{"formula": "reaction Al(CH3)(Cp)* → Al(Cp)* + CH3* on Al-terminated γ-TiAl(110)", "xc": "harmonic transition-state theory on rev-vdW-DF2", "remark": "this method missed its lab check on barriers", "decadic logarithm of the forward rate coefficient in s⁻¹ at 200 °C": 12.0, "decadic logarithm of the forward rate coefficient in s⁻¹ at 300 °C": 12.1, "decadic logarithm of the forward rate coefficient in s⁻¹ at 400 °C": 12.2, "log10 kb (s⁻¹ per site, unit coverages) at 300 °C": 11.2}
{"formula": "BN", "sg": "F-43m", "case": "Al on B's site, neutral, 1e20 defects/cm³", "xc": "HSE06 (partly with r2SCAN force constants) + T-matrix and Boltzmann transport", "remark": "the same calculation in r2SCAN missed its lab check", "reduction in lattice thermal conductivity at 300 K [%]": 47, "additional thermal resistivity at 300 K [m K/kW]": 0.98}
{"formula": "HCOOH/a-SiO2 (2.1 OSiMe3 nm⁻², 2.1 OH nm⁻²)", "case": "non-dissociative adsorption, θ = 0.69 nm⁻²", "xc": "r2SCAN+rVV10", "remark": "not checked against measurements; distant slab atoms move, so it may depend on the cell's size; one small patch, and a learned potential made the glass; the surface is metastable, as it has a lower form; at best metastable, as a reacted form is lower in r2SCAN+rVV10", "binding energy to the surface (negative if bound) [eV]": -0.70}
{"formula": "Ti2AlN MAX phase", "xc": "DFT-r2SCAN", "remark": "not checked against measurements", "ρ₀λ product along a (constant mean free path approximation) [×10⁻¹⁶ Ω m²]": 13.5, "ρ₀λ product along c (constant mean free path approximation) [×10⁻¹⁶ Ω m²]": 14.3, "direction-averaged ρ₀λ product (constant mean free path approximation) [×10⁻¹⁶ Ω m²]": 13.8}
{"formula": "loss of neutral H2O on electron ionization of gas-phase In(OH2) to leave In⁺ and 2 free electrons", "xc": "CCSD(T)//ωB97X-D3(BJ)", "remark": "not checked against measurements", "0 K thermochemical threshold energy [eV]": 5.86}
{"formula": "aqueous [Ni(CHN4)(H2O)5]⁺", "case": "octahedral, triplet, ligand bound by 1 ring N; ligand, in any protonation state: tetrazolate", "xc": "B3LYP-D4/C-PCM with no outer waters", "O-H bond distance (most positive H) [Å]": 0.971, "E_ZPE [kJ mol⁻¹]": 423.0, "coordination number of nickel": 6}
{"formula": "amorphous In-Ga-Zn-O (In:Ga:Zn = 3:1:1)", "case": "In atom (bonded to 6 O; 3.98 Å from the defect) at an O vacancy holding one H (charge +1; as H on metal; the missing O was bonded to 1 In and 3 Zn; nearest metals In at 2.0 Å, Zn at 2.1 Å, Zn at 2.2 Å, Zn at 2.7 Å and Zn at 3.2 Å)", "xc": "DFT-r2SCAN", "remark": "such values missed their lab check, which had only other elements; a learned potential made the glass", "¹¹⁵In nuclear quadrupole coupling constant (C_Q) [MHz]": 233, "η (EFG)": 0.88}
{"formula": "Ge-I", "case": "interstitial titanium atom (Ti_i)", "xc": "DFT-HSE06", "remark": "a lower state may be missing; a charge may not be stable; a further charge may be stable; this method missed its lab check", "maximum stable charge state, q_max [e]": 2}